Simulation summary

We ran PBEsol on HSE06 geometries on the scandium–titanium complex (ScMg–TiMg) in periclase (MgO) (0 charge state, S = 3/2, near-C2v symmetry) and found that its integrated spin density summed over all Mg sites is 0.18 electrons, its integrated spin density summed over all O sites is 0.49 electrons, its integrated spin density summed over all Sc sites is 0.49 electrons and its integrated spin density summed over all Ti sites is 1.84 electrons.